ωB97M-V//r2SCAN+rVV10 with a CCSD(T) cluster correction predicts that the reaction O-SiH2I* + NH3 → O-SiH2(NH2)* + HI (co-reactant's ligand exchange; following O-H* + SiH2I2 → O-SiH2I* + HI; the grafted Si is bonded to one O of the surface) on OH-terminated α-cristobalite SiO$_2$(101), 4.9 single SiOH/nm² (1.63 nm² surface cell) (remark: not checked against measurements) has an adsorption energy of the reactant before it reacts (negative values mean binding) of -0.64 eV, an energy of reaction between isolated reactants and isolated products of 0.01 eV, a ΔE$_{rxn}$ from the separated reactants to the adsorbed products, prior to desorption of -0.23 eV and a desorption energy of the gaseous product of 0.24 eV.
r2SCAN+rVV10 gives the etch step (*Ge)(*Si)SiF2 + HF(g) → (*Si)SiF3 + *GeH (HF breaking the Si-Ge back bond; once the site has reacted with 1 F2; Ge in place of one of the site's Si neighbours) on Si(100)-(2×1), with one F on each dimer atom (1.18 nm² cell) (remark: not checked against measurements) a ΔE$_{ads}$ before reaction (negative if bound) of -0.37 eV and an energy of reaction, separated reactants to product of -1.18 eV.
rev-vdW-DF2//r2SCAN+rVV10 predicts that the reaction Mg(C5H5)2(g) → MgC5H5* + C5H5* (dissociative adsorption; MgC5H5 goes to the As atom and C5H5 to the Ga atom) at two bonded surface atoms (bare Ga and bare As) on clean GaAs (110) (1.35 nm² surface cell) (remark: not checked against measurements) has an adsorption energy of the reactant before it reacts (negative values mean binding) of -0.66 eV and a product energy referenced to the separated reactants of -0.55 eV.
RPBE//r2SCAN+rVV10 gives the reaction N-H* + Si(nPr)(OMe)3 → N-Si(nPr)(OMe)2* + MeOH (first ligand exchange) on (0001) surface of β-Si$_3$N$_4$ covered by 6.0 NH$_2$ and 6.0 NH per nm² (1.50 nm² surface cell) (remark: not checked against measurements) an adsorption energy of the reactant before it reacts (negative values mean binding) of 0.27 eV, an energy of reaction between isolated reactants and isolated products of 0.78 eV, a ΔE$_{rxn}$ from the separated reactants to the separated products, at the most favourable site found of 0.70 eV, a ΔE$_{rxn}$ from the separated reactants to the adsorbed products, prior to desorption of 0.83 eV and a desorption energy of the gaseous product of -0.05 eV.
rev-vdW-DF2//r2SCAN+rVV10 predicts that the reaction SiH4(g) + H* → SiH3* + H2(g) (exchange with a surface group; the molecule's Si atom gives one of its own H atoms to the leaving group, and takes the surface's) at a surface Si atom on H-covered Si(001)-2×1, with one P atom just under the site (2.36 nm² cell) (remark: not checked against measurements) has an adsorption energy of the reactant before it reacts (negative values mean binding) of -0.20 eV, an energy of reaction between isolated reactants and isolated products of -0.20 eV, a ΔE$_{rxn}$ from the separated reactants to the adsorbed products, prior to desorption of -0.23 eV and a desorption energy of the gaseous product of 0.03 eV.
rev-vdW-DF2//r2SCAN+rVV10 gives the reaction SiHCl3(g) → SiHCl2* + Cl* (dissociative adsorption) at the two atoms of one dimer (bare Si and bare Si) on otherwise hydrogen-terminated silicon (001)-(2×1) with one antimony atom in the nearest equivalent top site not bonded to the reaction site (hydrogen-free antimony atom, 2.36 nm² lateral cell) (remark: not checked against measurements) an adsorption energy of the reactant before it reacts (negative values mean binding) of -0.40 eV and a product energy referenced to the separated reactants of -2.29 eV.
RPBE//r2SCAN+rVV10 gives the etch step Cl2(g) → Cl (on 1 O) + Cl (on 1 Zn) (Cl2 breaking its Cl-Cl bond) on bare amorphous InGaZnO4 (1.16 nm² cell) (remark: not checked against measurements; one patch of a glass that a learned potential made) a ΔE$_{ads}$ prior to reaction (< 0 when bound) of 0.05 eV and a relative energy of the product (separated reactants = 0) of -0.36 eV.
ωB97M-V//r2SCAN+rVV10 predicts that the reaction SiCl2(g) + H* → SiHCl2* (insertion in a surface bond) at a surface Ge atom on Ge(110) surface with H termination (1.36 nm² surface cell) (remark: not checked against measurements) has an adsorption energy of the reactant before it reacts (negative values mean binding) of -0.41 eV and a product energy referenced to the separated reactants of -1.88 eV.
RPBE//r2SCAN+rVV10 gives the reaction GeH4(g) → GeH3* + H* (dissociative adsorption) at the two atoms of one dimer (bare Si and bare Si) on clean Si(001)-2×1, with one Ge atom in the nearest like top site that isn't bonded to the site (2.36 nm² cell) (remark: not checked against measurements) an adsorption energy of the reactant before it reacts (negative values mean binding) of 0.07 eV and a product energy referenced to the separated reactants of -1.77 eV.
rev-vdW-DF2//r2SCAN+rVV10 predicts that the reaction NH3(g) + CH3* → NH2* + CH4(g) (exchange with a surface group; the molecule's H atom bonds to the surface group's C atom, and the rest of the molecule stays on the surface) at a surface Ga atom on otherwise clean (11-20)-oriented GaN surface (N-H at a neighbouring site, 1.14 nm² periodic surface cell) (remark: not checked against measurements) has an adsorption energy of the reactant before it reacts (negative values mean binding) of -1.62 eV and an energy of reaction between isolated reactants and isolated products of 0.18 eV.
r2SCAN+rVV10 gives the ligand transfer F* + SOCl2 → Cl* + SOFCl, which hands Cl to a top Hf atom (originally bonded to 5 F and 3 O) on F-terminated m-HfO$_2$(-111) (18.3 F nm⁻²) (1.31 nm² surface cell) (remark: not checked against measurements; the starting site has a lower form; the surface is metastable, as it has a lower form) a ΔE$_{ads}$ before reaction (negative if bound) of -0.72 eV.
ωB97M-V//r2SCAN+rVV10 with a CCSD(T) cluster correction gives the reaction SiCl2(g) + Cl* → SiCl3* (insertion in a surface bond) at a surface Si atom on fully strained Si$_{0.75}$Ge$_{0.25}$(001)-(2×1) on the Si lattice, Cl-covered, in-plane strain −1.0% (2.36 nm² surface cell) (remark: not checked against measurements; one random arrangement of the alloy) an adsorption energy of the reactant before it reacts (negative values mean binding) of -0.28 eV and a product energy referenced to the separated reactants of -1.63 eV.
rev-vdW-DF2//r2SCAN+rVV10 gives the ligand transfer F* + Al(CH3)3 → CH3* + AlF(CH3)2, which hands CH3 to a top Al atom (originally bonded to 6 F) on α-AlF$_3$(01-12) at the hexacoordinated surface site (1.92 nm² surface cell) (remark: not checked against measurements) a ΔE$_{ads}$ before reaction (negative if bound) of -1.62 eV, an E$_{rxn}$, isolated reactants to isolated products of -0.09 eV, a ΔE$_{rxn}$ (separated reactants → adsorbed products, before desorption) of -1.79 eV and a product desorption energy of 1.69 eV.
r2SCAN+rVV10 predicts that the etch step HBr(g) → Br (held as an anion, near the surface but with no covalent bond to it) + H (on 1 OH) (HBr splitting its H-Br bond, starting over Al and O) on amorphous Al$_2$O$_3$ surface with 7.2 OH nm⁻² (1.11 nm² surface cell) (remark: not checked against measurements; one patch of a glass that a learned potential made; the surface is metastable, as it has a lower form) has a ΔE$_{ads}$ before reaction (negative if bound) of -0.52 eV, an energy of reaction, separated reactants to product of -0.57 eV and an E(lowest product found) − E(separated reactants) for the same dissociation (product bonding may differ from the equation) of -1.12 eV.
ωB97M-V//r2SCAN+rVV10 predicts that the reaction SiCl2(g) + H* → SiHCl2* (insertion in a surface bond) at a surface Si atom on H-covered Si(001)-2×1, with one C atom just under the site (2.36 nm² cell) (remark: not checked against measurements) has an adsorption energy of the reactant before it reacts (negative values mean binding) of -0.45 eV and a product energy referenced to the separated reactants of -1.73 eV.
RPBE//r2SCAN+rVV10 predicts that the reaction CH3(g) + H* → CH4(g) (abstraction by a radical) at a surface P atom on GaP(001)-(2×2), H-covered (a single H on every dimer, surface cell of 1.18 nm²) (remark: not checked against measurements) has an adsorption energy of the reactant before it reacts (negative values mean binding) of 0.01 eV, an energy of reaction between isolated reactants and isolated products of -1.41 eV, a ΔE$_{rxn}$ from the separated reactants to the adsorbed products, prior to desorption of -1.27 eV and a desorption energy of the gaseous product of -0.14 eV.